First-principles data

Formula  Symmetry  System  Theory  Remark  Result
hexagonal silicon carbide  P63mc, No. 186  N on Si's site at the double Shockley stacking fault (6,2) on (0001), 4H polytype, Zhdanov notation read towards the Si face, charge state +1  HSE06 on r²SCAN geometries (VASP)  not checked against measurements; uncertain by about 0.01 eV from the potential step across the fault  energy change on moving the guest from a bulk cubic site on its lower-energy side of the polar fault to the site nearest the fault plane (negative if bound) 0.113 eV; energy change on moving the guest from a bulk cubic site on its lower-energy side of the polar fault to the lowest-energy site near the fault (negative if bound) 0.054 eV
Mo/N-terminated β-Mo2N(001) with adsorbed Mo(NH2)F5  -  -  rev-vdW-DF2  this method missed its lab check  ΔE_form (ref. Mo(s), HF(g), NH3(g), H2(g)) -5.39 eV
tetragonal (P42/nmc) Hf0.5Zr0.5O2 doped with 3.12 at.% Te (cation basis)  -  stress-free, Zr16Hf15TeO64 SQS supercell, one configuration  r²SCAN+rVV10  not checked against measurements  ε_∞ (mean) 5.00
PHF2 → PHF + F (gas phase)  -  -  B2GP-PLYP-D3(BJ)//ωB97X-D3(BJ)  not checked against measurements  BDE(0 K) 5.12 eV
gas-phase reaction Ru(CH2CHCHCH2)(CO)3 → Ru(CH2CHCHCH2)(CO)2 + CO  -  -  a collision-limit estimate on PBE0-D3(BJ) with Lindemann falloff  not checked against measurements  upper-limit log10 k (k in s⁻¹) at 300 °C with 100 Pa of N2 as bath gas 2.2
cyclo[C(CH2CH3)CH2CH2CH2CH] adsorbed on Rh(111)  -  -  rev-vdW-DF2  this method missed its lab check  adsorption energy E_ads (negative = bound) -1.43 eV; formation energy with CH4(g) and H2(g) as reference states 4.45 eV
hexagonal zirconium  P63/mmc, No. 194  dissolved Ta  optB86b-vdW on r²SCAN geometries  the same calculation in r2SCAN missed its lab check on differences between solutes  equilibrium activation energy for diffusion by the vacancy mechanism, relative to its most stable site 2.94 eV
Ru(0001) (clean surface)  -  surface Ru atom (bonded to 9 Ru, and to Ga of the adsorbate; level with the adsorbate-free surface's top heavy atom; one of 3 alike) beside reacted GaEt3 (split into C2H5Ga (on Ru) and 2 × C2H5 (on Ru)), adsorbed at an areal density of 0.99/nm²  r²SCAN+rVV10  other products may be lower  minimum Ru–Ru bond length 2.58 angstrom; largest bonded Ru–Ru distance 2.81 angstrom; substrate–adsorbate bond distance d(Ru–Ga) 2.50 angstrom